Compound; Symmetry; Functional; ΔEf [eV atom⁻¹]
HfTiSb; I4/mmm; DFT (r2SCAN); -0.58
In5SnSb3Te; P1; DFT (r2SCAN); -0.24